| Crystal | Method | Result |
|---|---|---|
| monoclinic MoO2(010) on a L-Mg2NF(001) substrate | r2SCAN+rVV10 | minimum atom–atom distance between film and substrate 1.70 Å; interfacial dipole 2.53 eV |
| tetragonal Ti2N(110) on a X1-La2SiO5(100) substrate | r2SCAN+rVV10 | minimum atom–atom distance between film and substrate 2.01 Å; interfacial dipole 2.45 eV |
| cubic Mo3Ga(111) on a monoclinic V2O5(001) substrate | r2SCAN+rVV10 | minimum atom–atom distance between film and substrate 1.90 Å; interfacial dipole -3.18 eV |
| orthorhombic V2B3(010) on a Ruddlesden-Popper Ba2ZrS4(101) substrate, lattice match 2 | r2SCAN+rVV10 | minimum atom–atom distance between film and substrate 2.29 Å; interfacial dipole 1.16 eV |
| cubic LiCl(100) on a cuprite Cu2O(110) substrate | r2SCAN+rVV10 | minimum atom–atom distance between film and substrate 1.85 Å |
| Pm-3m NiAl(110) on I4/mmm Ba2ZnN2(001) | r2SCAN+rVV10 | minimum atom–atom distance between film and substrate 3.35 Å; interfacial dipole 2.80 eV |
| fcc Au(111) on an orthorhombic BaB2Se6(001) substrate | r2SCAN+rVV10 | minimum atom–atom distance between film and substrate 2.66 Å; interfacial dipole 0.670 eV |
| hexagonal WN(0001) on a hexagonal MoS2(0001) substrate | r2SCAN+rVV10 | minimum atom–atom distance between film and substrate 2.42 Å; interfacial dipole 0.589 eV |
| cubic ScS(100) on a SiC(110) (F-43m) substrate | r2SCAN+rVV10 | minimum atom–atom distance between film and substrate 2.17 Å; interfacial dipole -2.79 eV |
| R3m InSe(0001) on P41212 SiO2(001) | r2SCAN+rVV10 | minimum atom–atom distance between film and substrate 2.07 Å; interfacial dipole -2.00 eV |
| monoclinic CuAl(10-1) on a cubic SrO(100) substrate | r2SCAN+rVV10 | minimum atom–atom distance between film and substrate 1.85 Å; interfacial dipole 2.99 eV |
| tetragonal BaSrTi2O6(110) [perovskite (100)] on an orthorhombic antiperovskite Ba3GeO(010) substrate | r2SCAN+rVV10 | minimum atom–atom distance between film and substrate 1.77 Å |